Calculated properties

Task: estimate the vdW-DF-cx result for CdMgSSe (010) [Pmc2_1] (21.5 Å thick).
Answer: E_vac − E_VBM 6.16 eV